crystal & space group & theory & O-site bond length averaged over the 5 nearest neighbours [Å] \\
\hline
ordered Na0.5Rb0.5BiO2 & C2, #5 & r²SCAN & 2.479 \\